Task: estimate the r²SCAN result for In1 Ir1 Sr3 (space group Pmmn, no. 59).
Answer: density of states at the Fermi level with spin-orbit coupling 0.78 per eV per atom

Q: What does r²SCAN give for Cr2 Te4 V1 (space group Cm, no. 8)?
A: The density of states at the Fermi level with spin-orbit coupling is 0.40 per eV per atom.

Q: What does r²SCAN give for NbCoIr2 (space group Amm2)?
A: The density of states at the Fermi level with spin-orbit coupling is 0.41 per eV per atom and the E_coh with spin-orbit coupling is 6.42 eV per atom.

Q: What does r²SCAN give for Ag2 Au9 Ge1 (space group P4/mmm, no. 123)?
A: The density of states at the Fermi level with spin-orbit coupling is 0.37 per eV per atom.

Q: What does r²SCAN+rVV10 give for Rh2 Sb3 Sr3 (space group Cmcm, no. 63)?
A: The density of states at the Fermi level with spin-orbit coupling is 0.59 per eV per atom.

Q: What does r²SCAN give for ScZrIrPd (space group F-43m)?
A: The density of states at the Fermi level with spin-orbit coupling is 0.60 per eV per atom.

Task: estimate the r²SCAN result for V6WGe (space group Amm2).
Answer: density of states at the Fermi level with spin-orbit coupling 0.96 per eV per atom

Q: What does r²SCAN give for Fe2IrPd (space group P4/mmm)?
A: The density of states at the Fermi level with spin-orbit coupling is 0.65 per eV per atom.

Q: What does r²SCAN give for MgZnSn (space group P63mc)?
A: The density of states at the Fermi level with spin-orbit coupling is 0.24 per eV per atom.

Q: What does r²SCAN give for Sr3Ir4Ge4 (space group I-43m)?
A: The density of states at the Fermi level with spin-orbit coupling is 0.59 per eV per atom.

Q: What does r²SCAN+rVV10 give for Sn1 Te3 (space group Cmcm, no. 63)?
A: The density of states at the Fermi level with spin-orbit coupling is 0.58 per eV per atom.

Task: estimate the r²SCAN result for Zr4ReZn3 (space group P4/mmm).
Answer: density of states at the Fermi level with spin-orbit coupling 0.40 per eV per atom

Q: What does r²SCAN give for B5 Ir3 Ta2 (space group Imm2, no. 44)?
A: The density of states at the Fermi level with spin-orbit coupling is 0.26 per eV per atom and the E_coh with spin-orbit coupling is 7.04 eV per atom.

Task: estimate the r²SCAN result for La1 Sn1 Ta1 (space group P4/nmm, no. 129).
Answer: density of states at the Fermi level with spin-orbit coupling 0.40 per eV per atom

Q: What does r²SCAN give for Ag4 Au8 In1 (space group Pmm2, no. 25)?
A: The density of states at the Fermi level with spin-orbit coupling is 0.28 per eV per atom.

Task: estimate the r²SCAN result for In6Ga2Sn (space group C2/m).
Answer: density of states at the Fermi level with spin-orbit coupling 0.45 per eV per atom

Q: What does r²SCAN give for Sr2Au4Ga3Ge (space group P-4m2)?
A: The density of states at the Fermi level with spin-orbit coupling is 0.38 per eV per atom.

Task: estimate the r²SCAN result for ordered IrIn0.5Ga0.5 (space group P4/mmm, no. 123).
Answer: density of states at the Fermi level with spin-orbit coupling 0.29 per eV per atom

Q: What does r²SCAN give for Mg1 Pt4 Sc1 Si2 (space group Amm2, no. 38)?
A: The density of states at the Fermi level with spin-orbit coupling is 0.29 per eV per atom and the E_coh with spin-orbit coupling is 5.43 eV per atom.

Task: estimate the r²SCAN result for Zr4IrSi (space group P4/mcc).
Answer: density of states at the Fermi level with spin-orbit coupling 1.05 per eV per atom and E_coh with spin-orbit coupling 6.29 eV per atom

Task: estimate the r²SCAN result for Cu1 Hf1 Pt2 (space group I4/mmm, no. 139).
Answer: density of states at the Fermi level with spin-orbit coupling 0.36 per eV per atom and E_coh with spin-orbit coupling 5.96 eV per atom

Task: estimate the r²SCAN result for Ga1 Pd1 U1 (space group P-62m, no. 189).
Answer: density of states at the Fermi level with spin-orbit coupling 0.94 per eV per atom

Task: estimate the r²SCAN result for ScIrCuAl (space group F-43m).
Answer: density of states at the Fermi level with spin-orbit coupling 0.50 per eV per atom and E_coh with spin-orbit coupling 5.19 eV per atom

Task: estimate the r²SCAN+rVV10 result for Cs3YTh2Se6 (space group C2/m).
Answer: density of states at the Fermi level with spin-orbit coupling 0.50 per eV per atom

Task: estimate the r²SCAN+rVV10 result for YAgTe2 (space group Amm2).
Answer: density of states at the Fermi level with spin-orbit coupling 0.18 per eV per atom

Task: estimate the r²SCAN+U result for Ni1 O6 Pb1 Pu1 (space group P-31c, no. 163).
Answer: density of states at the Fermi level with spin-orbit coupling 0.20 per eV per atom

Task: estimate the r²SCAN result for Au1 Mg2 Sn1 Sr1 (space group I4mm, no. 107).
Answer: density of states at the Fermi level with spin-orbit coupling 0.41 per eV per atom

Q: What does r²SCAN give for In3 Pt2 Sc1 Ti2 (space group Amm2, no. 38)?
A: The density of states at the Fermi level with spin-orbit coupling is 0.48 per eV per atom.

Q: What does r²SCAN give for Tl3Cu2MgF9 (space group P4/mmm)?
A: The density of states at the Fermi level with spin-orbit coupling is 0.12 per eV per atom.

Q: What does r²SCAN give for YPtIn4 (space group Cmcm)?
A: The density of states at the Fermi level with spin-orbit coupling is 0.23 per eV per atom.

Q: What does r²SCAN give for Al1 Cu1 Hf1 Ni1 (space group P63mc, no. 186)?
A: The density of states at the Fermi level with spin-orbit coupling is 0.59 per eV per atom and the E_coh with spin-orbit coupling is 5.03 eV per atom.

Q: What does r²SCAN+rVV10 give for Y4RhTe2Se (space group P2/m)?
A: The density of states at the Fermi level with spin-orbit coupling is 0.60 per eV per atom.